## aqueous-phase [Ca(C5H7O2)(OH)(H2O)3], distorted octahedral, singlet, ligand bound by 2 carbonyl O; ligand, in any protonation state: acetylacetonate
ωB97M-V/SMD//B3LYP-D4 with no outer waters results
Wiberg bond order from Ca to the ligand's carbonyl O: 0.08
Wiberg bond order from Ca to hydroxide: 0.10
lowest Wiberg bond order from Ca to water: 0.05
highest Wiberg bond order from Ca to water: 0.06

## ZrO2 (polar orthorhombic Pca2₁) doped with Lu on 6.25% of the cation sublattice and charge-balanced by vacancies on 1.56% of O sites, biaxially strained (+2%) (111) film, single Zr30Lu2O63 SQS, coherent polarization reversal by exchange of the polar and nonpolar spacer layers
PBEsol results
remark: not checked against measurements
switching barrier: 17.0 meV per formula unit
energy of the reversed state relative to the start, with the dopants left in place: 7.4 meV per formula unit
spontaneous polarization (half the charge switched along c): 42.4 μC/cm²

## TiN(100) clean surface, reaction H2S → SH* + H* (dissociative adsorption), 1.16 nm² simulation cell
r2SCAN+rVV10 results
remark: its electronic state is in doubt
zero-point correction to the activation barrier (from the adsorbed state): -0.08 eV
zero-point correction to the transition-state energy (relative to the separated reactants): -0.03 eV
zero-point correction to the adsorption energy before reaction: 0.06 eV
zero-point correction to the reaction energy (from the separated reactants to the product): 0.10 eV

## gas-phase ion-pair formation e⁻ + CoCp(NMe3) → CoCp⁻ + NMe3⁺ + e⁻
PBE0-D3(BJ)//ωB97X-D3(BJ) results
remark: not checked against measurements; a structure keeps a stray imaginary mode
thermochemical threshold energy at 0 K: 8.13 eV

## gas-phase formation of RhHCl2 and SiHCl3 from RhCl3 and SiH2Cl2 via ligand exchange
transition-state theory with Eckart tunneling on CCSD(T)//ωB97X-D3(BJ) results
remark: not checked against measurements; in ωB97M-V at 300 °C it's limited by collisions, so only an upper bound; a ground state's spin is unsure; needs a change of spin, so may be far slower; overstated, as the saddle lies below the reactants; a second search found a slower path, over a saddle; its basis overbinds saddles with such heavy atoms, so the barrier is probably too low
log10 of the rate constant in cm³ molecule⁻¹ s⁻¹ (100 °C, singlet path, high-pressure limit): -9.6
log10 of the rate constant in cm³ molecule⁻¹ s⁻¹ (200 °C, singlet path, high-pressure limit): -9.5
log10 of the rate constant in cm³ molecule⁻¹ s⁻¹ (300 °C, singlet path, high-pressure limit): -9.5
log10 of the rate constant in cm³ molecule⁻¹ s⁻¹ (400 °C, singlet path, high-pressure limit): -9.5

## anatase TiO2, point defect V_Ti, spin magnetic moments of 0 and 1 μB in charge states -2 and -3, respectively, metastable in charge state -2
DD-r2SCAN results
remark: one charge is never the lowest (negative U); a lower electronic state was found; one vibration describes it poorly; the host also self-traps holes; from an extrapolated curve; such barriers missed their lab check, and real ones can be far lower
Marcus capture barrier (hole capture at charge -3): 0.25 eV

## amorphous In-Zn oxide (In:Zn = 5:1), O atom (neighbours Zn at 2.07 Å (which has 5 O), In at 2.08 Å (5 O), In at 2.10 Å (6 O), In at 2.20 Å (6 O)), defect-free, quenched sample 1, 1 eV broadening, energy scale calibrated to ZnO's measured peak
LAK with a full core hole on r2SCAN geometries results
remark: such values missed their lab check; a learned potential made the glass
onset of the O K-edge absorption (where the cross-section reaches 0.25 Mb): 531.29 eV
centroid of the O K-edge absorption (over 528 to 548 eV): 538.79 eV
peak energy of the O K-edge absorption (1st of 2 peaks): 532.9 eV
peak energy of the O K-edge absorption (2nd of 2 peaks): 539.0 eV

## SiH2(NEt2)2 adsorbed on bare hexagonal La2O3(0001), molecularly adsorbed at 0.62 per nm²
r2SCAN+rVV10 results
deformation energy of the surface: 0.50 eV
deformation energy of the adsorbate: 1.91 eV
interaction energy of the deformed adsorbate and surface: -4.35 eV
nonlocal dispersion term of the adsorption energy: -0.82 eV

## clean InP(110) surface, C atom (bonded to H, N and C; one of 2 alike) of intact adsorbed pyridine, surface concentration Γ = 0.68 nm⁻²
PBEsol ΔSCF on r2SCAN+rVV10 geometries results
remark: not checked against measurements; less sure, as electrons probably drifted into a level that the hole pulls down
core-level C 1s binding-energy shift (relative to C bonded to H, N and C in gaseous pyridine): -0.35 eV

## bare tetragonal SrTiO3(001), SrO-ended, recoil ejection of O from the surface, kick along the outward normal to the O atom, which has 1 O-Ti and 4 O-Sr bonds to the surface and is outermost, 1.21 nm² cell at 0 K, one trajectory after a recoil of 10.05 eV
r2SCAN molecular dynamics results
remark: the fragment may still share charge with the slab where its flight was stopped
greatest force pulling the O back: 3.14 eV/Å
rise of the O at the greatest force: 1.25 Å
angle of its flight from the normal (as the O comes clear): 0 degrees
kinetic energy of its lateral motion (as the O comes clear): 0.00 eV
kinetic energy of the slab (as the O comes clear): 0.77 eV
largest displacement in the slab (as the O comes clear): 0.38 Å

## added iridium atom in amorphous SiOₓ at x = 1.5, +2 charge state, Fermi level at the middle of the gap, averaged over supercells using the most stable site in each
DD-PBE0 on r2SCAN geometries results
remark: not checked against measurements; the glass is a bond-switching model; the glass settled further in some cells
solution energy (against a free Ir atom): -2.11 eV

## Ge, F_i–V_Ge pair, at the measured lattice, charge 0, spin 1/2, about Cs symmetry, nucleus: Ge with 3 Ge at 2.43 to 2.46 Å and 1 F at 2.80 Å, with the most spin
r2SCAN on HSE06 geometries results
remark: sensitive to the k-mesh; the isotropic part lacks core polarization
isotropic ⁷³Ge hyperfine coupling a: -183 MHz
axial ⁷³Ge hyperfine coupling b (A∥ = a + 2b): -22.9 MHz

## ZnSnO3 with an amorphous structure, reaction Sn-O + NH3 → Sn-NH2 + H-O of one molecule with one Sn-O bond, for cleavage of one typical Sn–O bond of length 2.04 Å, Sn center bound to 6 O, departing O bound to 2 Sn and 1 Zn, angles at O of 127° and 128° to the bond
PBE0-D3(BJ) on r2SCAN+rVV10 geometries results
remark: the same calculation in r2SCAN+rVV10 missed its lab check on reaction energies; a learned potential made the glass; other bonds change too; the search is unsure in glasses with a metal; includes a lasting rearrangement of the glass
reaction energy (from the free gas and the empty glass, negative if favourable): 1.09 eV

## near-interface V_As in a pseudomorphic In0.5Al0.5As/In0.5Ga0.5As(001) heterostructure, in the In0.5Ga0.5As, 6.6 Å away from interface 1, site bonded to 2 gallium and 2 indium atoms
HSE06 results
remark: one site in one model; one charge is only metastable; not converged with the cell's size; this method missed its lab check
transition level above valence band of In0.5Al0.5As (0/-1): 0.91 eV
transition level below conduction band of In0.5Al0.5As (0/-1): 0.43 eV
transition level above valence band of In0.5Ga0.5As (-1/-2): 1.17 eV
transition level below conduction band of In0.5Ga0.5As (-1/-2): -0.65 eV
transition level above valence band of In0.5Al0.5As (-1/-2): 1.39 eV
transition level below conduction band of In0.5Al0.5As (-1/-2): -0.06 eV

## 4H-SiC (P63mc) doped with lead to 3.0×10²¹ cm⁻³ (6.25% of the carbon sites), neutral dopants periodically arranged on hexagonal sites (4 Si neighbors, symmetry 3m), undoped lattice constants from r2SCAN, SOC omitted
TASK on r2SCAN geometries results
remark: not checked against measurements; the structure may be peculiar to so small a cell; another form is close in energy, and other methods may prefer it; the doped cell is a semimetal
calculated mean energy of the lowest impurity band in the gap (above the valence band edge): 1.33 eV
calculated bottom of the lowest impurity band in the gap (above the valence band edge): 0.94 eV
calculated top of the lowest impurity band in the gap (above the valence band edge): 1.74 eV
filling of the lowest impurity band in the gap: 100 %
share on Pb of the lowest impurity band in the gap: 33 %
share on Pb's neighbors of the lowest impurity band in the gap: 21 %

## Si, Pt_Si–Ge_Si pair, N↑ − N↓ equivalent to 0 μB at q = +2 and 1 μB at q = +1
DD-r2SCAN + one-dimensional multiphonon theory with HSE06 coupling results
remark: the pair isn't bound at some charges; the carrier changes its orbital on the way; such values missed their lab check badly, and real capture can be far faster
direct multiphonon capture cross-section at 300 K (hole capture at charge +1): 2.8e-16 cm²

## a-InGaZnO4 functionalized with OH at 6.9 groups/nm², W atom (in F4W; bonded to 4 F, and to 2 O of the surface) of the adsorbed product of the step O-H* + O-WF5* → (O)2WF4* + HF (earlier: WF6 binds at O-H and loses F as HF), surface concentration Γ = 0.86 nm⁻²
r2SCAN ΔSCF on r2SCAN+rVV10 geometries results
remark: not checked against measurements; one small patch, and a learned potential made the glass; the surface is metastable, as it has a lower form; the product may have lower forms; less sure for a transition metal in a compound
initial-state part of the W 4f7/2 shift (relative to W bonded to 6 F in gaseous WF6): -2.28 eV

## reaction of H3O⁺(aq) with the low-k SiOCH model cluster Si(CH3)(OH)2-OSiH3 that hydrolyzes the Si–O bond, associative pathway, 6 additional explicit waters, etchant concentration 1 mol/L
ωB97M-V/SMD//B3LYP-D4 results
remark: this method missed its lab check; the change with temperature is unreliable; probably too high, as the hydronium must stay beside the bond
Gibbs energy barrier at 80 °C (largest rise from the reactants or any minimum reached first): 84.6 kJ/mol
log10 of the Eyring rate per bond in s⁻¹ (80 °C, 1 mol/L of etchant): 0.4
Gibbs energy barrier at 160 °C (largest rise from the reactants or any minimum reached first): 98.9 kJ/mol
log10 of the Eyring rate per bond in s⁻¹ (160 °C, 1 mol/L of etchant): 1.0

## hydrolysis of the Si-P bond of Si(OH)3-PH2 (a cluster model of phosphorus-doped silicon) in aqueous solution, associative pathway in pure water, 3 extra explicit H2O
B3LYP-D4/C-PCM results
remark: this method missed its lab check
Gibbs energy rise at 25 °C (between the two points that set ωB97M-V's barrier): 95.9 kJ/mol

## O(2×2)/Ru(0001) surface with hcp-site O at 1/4 ML coverage, Cl atom (in Cl3Si; bonded to Si; Cl-Si 2.05 Å) of the adsorbed product of the step Si2Cl6 → SiCl3* + SiCl3* (SiCl3 = trichlorosilyl), surface concentration Γ = 0.99 nm⁻²
PBEsol ΔSCF on r2SCAN+rVV10 geometries results
remark: its lab check passed, but had no case like this; the product may have lower forms
core-level Cl 2p3/2 binding energy (from the Fermi level, calibrated to one measured line): 199.32 eV

## vacant Si site on the Si-terminated (112) facet of MoSi2 in the C11b structure, terminating atoms displaced, lowest energy found at the periodicity of the truncated bulk
PBEsol + transition-state theory with r2SCAN vibrations results
remark: the same calculation in r2SCAN missed its lab check on pure metals' adatoms; may depend on the cell's size; this form of the face wouldn't be stable in equilibrium; may not be converged with the cell's size
log10 of the surface mass-transport diffusivity δD in cm³/s at 100 °C (across [11-1], stoichiometric crystal): -24.6
log10 of the surface mass-transport diffusivity δD in cm³/s at 300 °C (across [11-1], stoichiometric crystal): -19.5
log10 of the surface mass-transport diffusivity δD in cm³/s at 400 °C (across [11-1], stoichiometric crystal): -18.1

## phosphosilicate glass with one P to eight Si (modelled as Si32P4O74), reaction Si-O + H2S → Si-SH + H-O of one molecule with one Si-O bond, at one 1.61 Å bond picked as typical, with the attacked Si bonded to 4 O, and the leaving O to 2 Si at an angle of 158° to the bond
transition-state theory on r2SCAN+rVV10 results
remark: not checked against measurements; the glass is a bond-switching model; no tunnelling or back reaction
log10 of the prefactor in s⁻¹ (including the zero-point term, 25 °C): 12.0
log10 of the rate constant in s⁻¹ (once the molecule is beside the bond, 400 °C): -7.4
log10 of the rate per bond in s⁻¹ (in equilibrium with the gas at 1 bar, 400 °C): -13.7
log10 of the prefactor in s⁻¹ (including the zero-point term, 400 °C): 11.8
log10 of the rate constant in s⁻¹ (once the molecule is beside the bond, 900 °C): 0.7
log10 of the rate per bond in s⁻¹ (in equilibrium with the gas at 1 bar, 900 °C): -5.8

## BPSG with an atomic ratio B:P:Si = 3:2:14 (modeled as Si28B6P4O75), reaction Si-O + HBr → Si-Br + H-O of one molecule with one Si-O bond, at one 1.6 Å bond picked for a low product, with the attacked Si bonded to 4 O, and the leaving O to 1 B and 1 Si at an angle of 140° to the bond, at the transition state
r2SCAN+rVV10 results
remark: the glass is a bond-switching model
distance from the attacked Si to the leaving O: 1.88 Å
distance from the attacked Si to the molecule's Br: 2.65 Å
distance from the molecule's Br to the transferred H: 2.00 Å
distance from the leaving O to the transferred H: 1.01 Å

## SiH3N(CH3)2 adsorbed on Ni/Si-terminated NiSi(111) precovered with 2.6 PF3 per nm², 1.16 nm² cell
rev-vdW-DF2 results
remark: the layer rearranges into a higher form than its reference, and a lower one may exist; an adsorbed state may be short-lived
net Bader charge on the adsorbate: -0.06 e
work function change on adsorption: -0.48 eV
highest harmonic wavenumber of the adsorbate: 3064 cm-1

## V_O defect in the vicinity of the interface between Al2O3 and the In-terminated (001) surface of InP, 0.1 Å into the amorphous Al2O3 from interface 1, the upper cation-terminated (001) face of InP against Al2O3
HISS results
remark: one site in one model; shallow levels aren't counted; includes a wider rearrangement of the stack; a lower structure may be missing
stable charge with the Fermi level at the VBM of InP: 2 e
stable charge with the Fermi level at the CBM of InP: 0.00 e

## TaCl5 adsorbed on hydroxylated bixbyite In2O3(111), with 3.4 bridging OH per nm², coverage 0.56 per nm², intact
r2SCAN+rVV10 results
remark: a bond of the surface opens
net Bader charge on the adsorbate: -0.40 e
vacuum level shift on adsorption: 1.25 eV

## W [Im-3m], step along [0-11] (that of faces tilted towards (100)) on the (211) surface, unreconstructed, one layer high, from the vicinal (411) surface with terraces 4.6 Å wide
RPBE on rescaled PBEsol geometries results
remark: such dipoles came out smaller than the few measured ones
step dipole moment per period (positive if it lowers the work function): 0.171 D

## amorphous In-Ga-O with In:Ga = 1:5, O atom (bonded to 3 Ga; 2.08 Å from the defect) at an O vacancy (charge +2; the missing O was bonded to 1 In and 2 Ga; nearest metals Ga at 1.9 Å, In at 2.2 Å, Ga at 2.3 Å, Ga at 3.2 Å and Ga at 3.3 Å)
LAK on r2SCAN geometries results
remark: such values missed their lab check; a learned potential made the glass
quadrupole coupling C_Q of ¹⁷O: 5.64 MHz

## amorphous In-Ga-O with In:Ga = 1:2, O atom (neighbours Ga at 1.93 Å (which has 4 O), In at 2.17 Å (5 O), In at 2.25 Å (5 O), In at 2.37 Å (6 O)), defect-free, melt-quenched sample 4, broadened by 1 eV, energy scale aligned to the experimental peak of ZnO
r2SCAN with a full core hole results
remark: such values missed their lab check; a learned potential made the glass
onset of the O K-edge absorption (where the cross-section reaches 0.25 Mb): 532.23 eV
centroid of the O K-edge absorption (over 528 to 548 eV): 538.10 eV
peak energy of the O K-edge absorption (1st of 3 peaks): 533.5 eV
peak energy of the O K-edge absorption (2nd of 3 peaks): 536.7 eV
peak energy of the O K-edge absorption (3rd of 3 peaks): 538.3 eV

## ZrO2 (polar orthorhombic Pca2₁) doped with Ba on 6.25% of the cation sublattice and charge-balanced by vacancies on 3.12% of O sites, Zr30Ba2O62 SQS (one configuration), (111) film strained biaxially by -2%, collective polarization reversal, anions crossing the cation planes, Pbcm-mediated
r2SCAN+rVV10 results
remark: this method missed its lab check; real films switch at far lower fields
intrinsic coercive field from the path's steepest slope (forward): 13.1 MV/cm
intrinsic coercive field from the path's steepest slope (backward): 15.0 MV/cm

## C on O's site with added H near the interface of amorphous HfO2 on amorphous InGa3Zn2O8, 0.1 Å into the amorphous HfO2 from interface 1
r2SCAN results
remark: one site in one model; includes a wider rearrangement of the stack; its depth differs with its charge; the passivant doesn't stay bonded at the defect; not checked against measurements
binding energy (positive if bound) relative to a free H atom (charge +3 before and after): 3.27 eV

## the aqueous cleavage of the Hf-O bond of HfF3-OHf(OH)3 (a cluster model of HfO2) by HF with H3O⁺, 3 further explicit waters, etchant at 1 mol/L, its parts already together, a path on which the metal first binds the new group
r2SCAN-D4/SMD//B3LYP-D4 results
remark: this method missed its lab check; the metal has fewer neighbors than in many solids, so may react far more easily than its film; the metal may hold too few waters; ωB97M-V's barriers on metals are below measured ones; forms with a further bridge, which can be much lower, were left out
Gibbs energy barrier at 25 °C (largest rise from the reactants or any minimum reached first): 43.6 kJ/mol
log10 of the Eyring rate per bond in s⁻¹ (25 °C, 1 mol/L of preassociated etchant): 5.2